First-principles data

| crystal | theory | remark | result | experimental value |
|---|---|---|---|---|
| P-3m1 Sc2C(0001) on F-43m BAs(111)B | r²SCAN+rVV10 | this method failed a lab check: work of separation | W_sep 3.40 J m-2 | - |
| BeTe(110)/TiS3(001) heterointerface | r²SCAN+rVV10 with HSE06 band edges | - | hole barrier from BeTe into TiS3 0.355 eV; electron barrier from TiS3 into BeTe 1.65 eV | - |
| V3Si(110)/Ru(0001) | r²SCAN+rVV10 | - | W_sep 5.47 J m-2; minimum interfacial distance 2.23 Å; work function of V3Si minus that of Ru -1.29 eV | - |
| Ag(100)/Rb2HgO2(001), coincidence cell 2 | r²SCAN+rVV10 with HSE06 band edges | this method failed a lab check: a barrier's change between two metals on one substrate | electron injection barrier 2.57 eV; hole injection barrier 0.827 eV | - |
| PbZrO3(100)/Ca3BiN(110) | r²SCAN+rVV10 | - | W_sep 1.99 J m-2; minimum interfacial distance 2.07 Å; interfacial dipole shift 0.817 eV | - |
| SrZn2P2(0001)/tetragonal HfO2(101) | r²SCAN+rVV10 | - | W_sep 0.834 J m-2; minimum interfacial distance 2.00 Å; interfacial dipole shift 0.259 eV | - |
| Nd(0001)/RuAl2(111) | r²SCAN+rVV10 | this method failed a lab check: work of separation | W_sep 2.57 J m-2 | - |
| Si0.75Ge0.25/Si0.3125Ge0.6875 on Si0.25Ge0.75(110) | HSE06 + SOC | - | electron barrier from Si0.75Ge0.25 into Si0.3125Ge0.6875 0.293 eV; hole barrier from Si0.75Ge0.25 into Si0.3125Ge0.6875 -0.253 eV; calculated band gap of Si0.75Ge0.25 0.917 eV; calculated band gap of Si0.3125Ge0.6875 0.956 eV | - |
| ZrS2(0001)/Si(100) heterointerface, coincidence cell 2 | r²SCAN+rVV10 with HSE06 band edges | - | hole barrier from ZrS2 into Si -0.937 eV; electron barrier from Si into ZrS2 -0.382 eV | - |
| Rb2PbCl6(110)/BaSnO3(110) | r²SCAN+rVV10 | - | W_sep 0.833 J m-2; minimum interfacial distance 2.09 Å; interfacial dipole shift -0.214 eV | - |
| WS2/WSSe bilayer | HSE06 with r²SCAN's spin-orbit shift | - | calculated band gap of WSSe 1.90 eV; calculated band gap of WS2 2.04 eV | - |
| R-3m Bi2Se3(0001) on P-3m1 HfSe2(0001) | r²SCAN+rVV10 with HSE06 band edges | - | hole barrier from Bi2Se3 into HfSe2 -0.0625 eV; electron barrier from HfSe2 into Bi2Se3 -0.840 eV | - |
| Pm(0001)/KYS2(10-14) | r²SCAN+rVV10 | this method failed a lab check: work of separation | W_sep 0.937 J m-2 | - |
| amorphous Be2Ga2O5/GaN stack | r²SCAN with hybrid band edges | a learned potential made the glass; this method failed a lab check: barrier for electrons | conduction-band offset ΔEc (Be2Ga2O5 relative to GaN) 1.45 eV | - |
| BaMg2Sb2(0001)/tetragonal BaTiO3(100), coincidence cell 2 | r²SCAN+rVV10 | - | W_sep 1.33 J m-2; minimum interfacial distance 2.04 Å; interfacial dipole shift -0.197 eV | - |
| Cu2WS4(001)/AlInAs2(001) [zincblende (100)] | r²SCAN+rVV10 | - | W_sep 0.305 J m-2; minimum interfacial distance 2.94 Å; interfacial dipole shift -0.184 eV | - |
| La2SiO5(100)/SnO2(110) heterointerface, coincidence cell 2 | r²SCAN+rVV10 with HSE06 band edges | - | hole barrier from La2SiO5 into SnO2 0.680 eV; electron barrier from SnO2 into La2SiO5 4.07 eV | - |
| Zr9S2(001)/Ca2ZnN2(001) | r²SCAN+rVV10 with HSE06 band edges | this method failed a lab check: a barrier's change between two metals on one substrate | electron injection barrier 0.381 eV; hole injection barrier 1.22 eV | - |
| Pt(110)/ScRh3(110), coincidence cell 3 | r²SCAN+rVV10 | - | W_sep 5.66 J m-2; minimum interfacial distance 2.71 Å; work function of Pt minus that of ScRh3 1.64 eV | - |
| Fm-3m Pt(111) on Pm-3m PaIr3(111) | r²SCAN+rVV10 | - | W_sep 4.78 J m-2; minimum interfacial distance 2.79 Å; work function of Pt minus that of PaIr3 1.29 eV | - |
| hexagonal GaN(10-10)/ZnO(10-10) heterointerface | r²SCAN+rVV10 with HSE06 band edges | - | hole barrier from GaN into ZnO 0.719 eV; electron barrier from ZnO into GaN 1.40 eV | the interface of GaN with ZnO: valence band offset 0.8 eV (GaN's edge is the higher, film, ZnO grown by plasma-enhanced MBE, XPS/UPS), conduction band offset 0.7 eV (GaN's edge is the higher, film, sputtered ZnO, XPS) |
| TaTe4(110)/SrCN2(01-12), coincidence cell 2 | r²SCAN+rVV10 | - | minimum interfacial distance 3.08 Å; interfacial dipole shift -0.137 eV | - |
| ZnSnAs2(110)/TlSbTe2(10-11) | r²SCAN+rVV10 | - | W_sep 0.492 J m-2; minimum interfacial distance 2.62 Å; interfacial dipole shift 0.420 eV | - |
| Al(111)/Cs2S3(010), coincidence cell 4 | r²SCAN+rVV10 | this method failed a lab check: work of separation | W_sep 0.355 J m-2 | - |
| P21/c As2Se3(010) on P21/m TiS3(001) | r²SCAN+rVV10 | - | W_sep 0.297 J m-2; minimum interfacial distance 3.35 Å; interfacial dipole shift -0.0202 eV | - |
| I4/mmm TiAl3(112) on C2/m Ca3V2O8(201) | r²SCAN+rVV10 | - | minimum interfacial distance 1.81 Å; interfacial dipole shift 0.390 eV | - |
| XeF3(010)/NbRuSb(100) | r²SCAN+rVV10 | - | W_sep 5.14 J m-2; minimum interfacial distance 1.87 Å; interfacial dipole shift 2.18 eV | - |
| InGaP2(112) [zincblende (110)]/InSb(110) heterointerface | r²SCAN+rVV10 with HSE06 band edges | - | hole barrier from InGaP2 into InSb -0.692 eV; electron barrier from InSb into InGaP2 1.00 eV | - |
| P-43m Cu3TaSe4(110) on F-43m ZnSe(110) | r²SCAN+rVV10 | - | W_sep 0.659 J m-2; minimum interfacial distance 2.32 Å; interfacial dipole shift -0.187 eV | - |
| ZnF2(100)/hexagonal MoTe2(0001) heterointerface | r²SCAN+rVV10 with HSE06 band edges | - | hole barrier from ZnF2 into MoTe2 -5.12 eV; electron barrier from MoTe2 into ZnF2 -0.172 eV | - |
| P63/mmc Pt2B(10-10) on F-43m ZnSe(110), fit 2 | r²SCAN+rVV10 | - | minimum interfacial distance 2.06 Å; interfacial dipole shift 0.508 eV | - |
| YCrO3(110)/MgPdF6(01-12) | r²SCAN+rVV10 | - | W_sep 2.14 J m-2; minimum interfacial distance 1.94 Å; interfacial dipole shift -2.36 eV | - |